Calculated properties

gaseous Se(NHMe)(NEtMe), name: (ethylmethylamido)(methylamido)selenium by binary-encounter-Bethe (BEB) theory on Hartree-Fock orbitals with an ωB97M-V threshold (remark: not checked against measurements) -> Maxwellian-averaged ionization rate coefficient at an electron temperature of 2 eV 7.6e-16 m³/s, Maxwellian-averaged ionization rate coefficient at an electron temperature of 3 eV 5e-15 m³/s, Maxwellian-averaged ionization rate coefficient at an electron temperature of 5 eV 2.8e-14 m³/s, Maxwellian-averaged ionization rate coefficient at an electron temperature of 10 eV 1.4e-13 m³/s
gaseous MgH(OMe), name: hydrido(methoxo)magnesium by G0W0@ωB97X-D3(BJ)//ωB97X-D3(BJ) -> binding energy of occupied level 1 counted down from the HOMO, degenerate levels counted once 9.9 eV
oxygen vacancy near the Al2O3/Al0.25Ga0.75N(0001) interface, 0.8 Å from interface 1 into the amorphous Al2O3 layer, Ga-polar Al0.25Ga0.75N(0001) in contact with a-Al2O3, site with 2 Al, 1 Ga nearest neighbours by TASK (remark: one site in one model; a metastable level in HSE06; the same calculation in HSE06 missed its lab check) -> trap energy ET − EV for the +1/0 transition, with respect to the Al0.25Ga0.75N valence band 1.66 eV
corundum (aluminum(III) oxide), O–Y complex (O_i–Y_Al), q = -1, S = 1/2, approximately C1 symmetry by DD-PBE0 on HSE06 geometries (remark: this charge is never the stable one) -> total spin population on the Al atoms -0.03 electrons, total spin population on the O atoms 1.01 electrons, total spin population on the Y atoms 0.01 electrons
CH2CCH* → CH2* + CHC* on Al-terminated NiAl(100) by harmonic transition-state theory on r2SCAN+rVV10//rev-vdW-DF2 (remark: the same calculation in rev-vdW-DF2 missed its lab check on barriers) -> log10 kf(200 °C) in s⁻¹ -7.7, log10 kf(300 °C) in s⁻¹ -4.0, log10 kf(400 °C) in s⁻¹ -1.4, log10 of the reverse rate coefficient in s⁻¹ per surface site at 300 °C, for unit coverages of the reacting species -2.3
a 4-atom Sn cluster on bare wurtzite ZnO(10-10), lowest form found, unreacted with the surface by r2SCAN+rVV10 (remark: this method missed its lab check; rests on an intact structure that is metastable against reacting with the surface) -> Eb = [n E_adatom/slab − E_cluster/slab − (n − 1) E_slab]/n 0.84 eV, energy cost of splitting off one atom as an isolated adatom 0.94 eV
adsorbate-free Mo (110) facet, surface Mo atom (bonded to 10 Mo, and to 2 C of the adsorbate; 0.1 Å above the adsorbate-free surface's top heavy atom; one of 4 alike) beside reacted Hf(MeCp)2Me(OMe) (rearranged), 0.65 nm⁻² coverage by r2SCAN on r2SCAN+rVV10 geometries (remark: other products may be lower) -> ground-state q_Bader(Mo) 0.25 e, final-state Bader charge of Mo, including the core-hole charge -0.20 e, initial-state Mo 3d5/2 CLS range over like atoms (max − min) 0.37 eV
Ti2AlN (titanium aluminum nitride) (P6_3/mmc, #194), MAX phase, shear on the (10-10) plane in the [-12-10] direction, all other stress components relaxed by DFT-r2SCAN -> deformation energy (21% strain in shear) 206.8 meV/atom, deformation energy (24.5% strain in shear) 270.4 meV/atom, deformation energy (26.2% strain in shear) 303.2 meV/atom, deformation energy (28% strain in shear) 335.6 meV/atom
HF-modified H-Si(110) (originally one H on each top Si, 3.2 HF/nm² added), recoil ejection of H from the surface, single recoil event of 4.369 eV, H knocked outward at 0° to the surface normal, starting 0.03 Å below the highest atom, 1 H-Si bond to the substrate, 1.25 nm² supercell at 0 K by r2SCAN molecular dynamics -> F_restoring on H at t = 1.92 fs 2.61 eV/Å, F_restoring on H at t = 4.2 fs 2.76 eV/Å, F_restoring on H at t = 7.23 fs 1.43 eV/Å, F_restoring on H at t = 11.25 fs 0.70 eV/Å, F_restoring on H at t = 18.03 fs 0.25 eV/Å
non-crystalline Ga-Zn oxide of metal composition Ga:Zn = 1:1, O atom (bonded to 2 Ga and 2 Zn; 3.31 Å from the defect) at interstitial H (charge +1; as a hydroxyl; nearest metals Zn at 2.3 Å, Ga at 2.6 Å, Ga at 2.6 Å, Zn at 2.6 Å and Zn at 2.7 Å) by HSE06 on r2SCAN geometries (remark: such values missed their lab check; a learned potential made the glass) -> nuclear quadrupole coupling constant C_Q of ¹⁷O -1.97 MHz
MoO2Cl2* + H* → MoO2Cl* + HCl* step on Si-terminated Mo3Si(110) bearing a H precoverage of 14.8 atoms per nm², A = 1.35 nm² by rev-vdW-DF2 (remark: this method missed its lab check on clean surfaces' barriers; the layer rearranges into a higher form than its reference, and a lower one may exist; an adsorbed state may be short-lived) -> activation energy relative to the separately adsorbed reactants 1.03 eV
H-adsorbed Co(0001) (θ = 4.8 H/nm², initially adsorbate-free surface), cell area 0.63 nm² by r2SCAN+rVV10 -> initial-state mean Bader charge of the surface cobalt atoms that go on to bond 1 added H -0.02 e, mean QTAIM (Bader) atomic charge of surface Co in the modified surface, 1 added H attached 0.08 e, pre-modification average Co–Co back-bond distance (bonds that remain unbroken) at surface Co sites that bind 1 added H 2.442 Å, mean bond distance from surface Co carrying 1 added H to its back-bonded Co neighbors, intact bonds, after modification 2.450 Å